First-principles data

crystal  symmetry  case  method  result
Sn3CdO4  P4mm, No. 99  -  LDA  density of states N(E) averaged over approximately E_F ± 0.2 eV 0.069 states/eV per atom
EuGe2-type calcium disilicide  P-3m1, No. 164  -  LAK  density of states N(E) averaged over approximately E_F ± 0.2 eV 0.120 states/eV per atom; energy relative to the R-3m phase 33.31 meV atom⁻¹
NbTa2  P-3m1, No. 164  -  revPBE  density of states N(E) averaged over approximately E_F ± 0.2 eV 1.362 states/eV per atom; mean Fermi speed 3.731 10⁵ m/s
Pb2ZrRuO6  Fm-3m, No. 225  -  SCAN  density of states N(E) averaged over approximately E_F ± 0.2 eV 0.597 states/eV per atom; highest spin magnetic moment among all atomic sites 0.000 μB
Hf2SiC3  Cm  -  PBEsol  density of states N(E) averaged over approximately E_F ± 0.2 eV 0.344 states/eV per atom
TiPtSe2Te2  -  atomically thin sheet, uniaxial Δa/a_0 = +4%, with a the shortest lattice vector  WC  density of states N(E) averaged over approximately E_F ± 0.2 eV 0.260 states/eV per atom; total energy per atom referenced to zero strain 6.728 meV atom⁻¹; uniaxial stress (tension positive) 1.830 N/m
Ti2HgC2  P4mm  -  LDA  density of states N(E) averaged over approximately E_F ± 0.2 eV 0.326 states/eV per atom
LiZn3  P6_3/mmc, No. 194  -  r2SCAN  density of states N(E) averaged over approximately E_F ± 0.2 eV 0.231 states/eV per atom
TaTi3Si4  Pmmm, No. 47  (001) biaxial strain, ε = +4.5%  PBEsol  density of states N(E) averaged over approximately E_F ± 0.2 eV 0.624 states/eV per atom; total energy per atom referenced to zero strain 26.42 meV atom⁻¹; half-trace of the in-plane stress tensor (compression negative) 6.216 GPa
rock-salt LaTe  Fm-3m  -  r2SCAN  density of states N(E) averaged over approximately E_F ± 0.2 eV 0.677 states/eV per atom; mean Fermi speed 6.685 10⁵ m/s; G_VRH 23.54 GPa; Young's modulus E in the Hill approximation 62.32 GPa; elastic constant C11 146.5 GPa; elastic constant C12 15.10 GPa
Ag2Cu2Al  R3m, No. 160  (0001) biaxial strain, ε = -1.6%  PBE  density of states N(E) averaged over approximately E_F ± 0.2 eV 0.280 states/eV per atom
Ta2TiC3  P-3m1  -3.6% uniaxial strain along [0001]  PBEsol  density of states N(E) averaged over approximately E_F ± 0.2 eV 0.312 states/eV per atom
HfMoN2  P-3m1, No. 164  -  optB88-vdW  density of states N(E) averaged over approximately E_F ± 0.2 eV 0.317 states/eV per atom
Ta3W3N4  P4mm, No. 99  -1% strain applied along the [110] axis  SCAN  density of states N(E) averaged over approximately E_F ± 0.2 eV 0.257 states/eV per atom
NbCrC  P3m1, No. 156  -  PW91  density of states N(E) averaged over approximately E_F ± 0.2 eV 0.478 states/eV per atom; mean Fermi speed 3.783 10⁵ m/s
ScVSe2Te2  P-6m2, No. 187  -  LAK  density of states N(E) averaged over approximately E_F ± 0.2 eV 0.416 states/eV per atom; spin polarization near the Fermi level -35.17 %; highest spin magnetic moment among all atomic sites 1.401 μB